Calculated properties

We ran r2SCAN on Hg substituting for Al in WMo2Al in Fm-3m (12.5% Hg) and found that its unit-cell parameter a is 6.296 Å, its mean dopant–neighbour distance over the 8 closest atoms is 2.784 Å and its lattice volume change on a per-atom basis is 1.030 %. We ran r2SCAN on Y$_{3}$Cu$_{2}$Ga$_{7}$ intermetallic in No. 12 and found that its unit-cell parameter a is 9.388 Å, its lattice parameter b is 5.416 Å and its lattice constant c is 8.926 Å. When the lutetium scandium hafnium nitride Lu$_{2}$ScHfN$_{4}$ in No. 65 is calculated with r2SCAN, the unit-cell parameter a is 6.548 Å, the lattice parameter b is 9.239 Å, the lattice constant c is 3.271 Å, the density ρ is 10.56 g/cm^3, the average distance from each atom to its closest neighbor is 2.290 Å and the average nearest-neighbor distance around Sc (CN = 6) is 2.352 Å. When a thin (100)-oriented layer of Fe$_{3}$Ir$_{8}$ intermetallic (about 8 Å thick ({510} on the underlying cubic axes)) is calculated with PBEsol, the unit-cell parameter a is 3.755 Å, the lattice parameter b is 9.607 Å, the average distance from each atom to its closest neighbor is 2.558 Å and the z$_{max}$ − z$_{min}$ of the atomic positions is 7.403 Å. We ran r2SCAN on a zinc dopant on an indium site in H$_{2}$InAsO$_{5}$ in No. 2 (1 in 4) and found that its unit-cell parameter a is 5.473 Å, its lattice parameter b is 5.669 Å, its lattice constant c is 6.742 Å, its mean dopant–neighbour distance over the 6 closest atoms is 2.111 Å and its lattice volume change on a per-atom basis is -1.836 %. When Sc substituting for Ti in TiPd2Au4 in C2/m (1 in 4) is calculated with r2SCAN, the unit-cell parameter a is 9.185 Å, the lattice parameter b is 3.943 Å, the lattice constant c is 6.429 Å, the mean dopant–neighbour distance over the 12 closest atoms is 2.857 Å and the lattice volume change on a per-atom basis is 0.848 %. When the lanthanum copper phosphide LaCuP in No. 63 is calculated with r2SCAN, the unit-cell parameter a is 4.021 Å, the lattice parameter b is 6.965 Å, the lattice constant c is 8.562 Å, the density ρ is 6.466 g/cm^3, the average distance from each atom to its closest neighbor is 2.600 Å and the average nearest-neighbor distance around P (CN = 3) is 2.322 Å. We ran r2SCAN on an antimony dopant on a tin site (next to 2 Ge and 2 Si) in Sn$_{2}$Ge$_{5}$Si$_{9}$ in No. 1 (1 in 4) and found that its unit-cell parameter a is 4.012 Å, its lattice parameter b is 8.899 Å, its lattice constant c is 10.55 Å, its mean dopant–neighbour distance over the 4 closest atoms is 2.597 Å and its lattice volume change on a per-atom basis is -0.159 %. When Sr$_{2}$NiPoO$_{6}$ in No. 12 is calculated with r2SCAN, the unit-cell parameter a is 9.792 Å, the lattice parameter b is 5.654 Å and the lattice constant c is 5.718 Å. We ran HSE06 on perovskite YGaO3 in Pnma and found that its unit-cell parameter a is 5.529 Å, its lattice parameter b is 7.539 Å, its lattice constant c is 5.249 Å, its density ρ is 6.272 g/cm^3, its average distance from each atom to its closest neighbor is 2.029 Å and its smallest interatomic separation is 1.977 Å. When an iodine dopant on a tellurium site (site 1 of 3) in magnesium cadmium telluride Mg$_{2}$CdTe$_{3}$ in No. 9 (1 in 18) is calculated with r2SCAN, the unit-cell parameter a is 7.968 Å, the lattice parameter b is 13.84 Å, the lattice constant c is 8.030 Å, the mean dopant–neighbour distance over the 4 closest atoms is 3.051 Å and the lattice volume change on a per-atom basis is 1.554 %. When a copper dopant on a manganese site in MgMnC$_{2}$O$_{6}$ in No. 148 (1 in 4) is calculated with r2SCAN, the unit-cell parameter a is 4.685 Å, the lattice constant c is 15.16 Å, the mean dopant–neighbour distance over the 6 closest atoms is 2.143 Å and the lattice volume change on a per-atom basis is -1.373 %.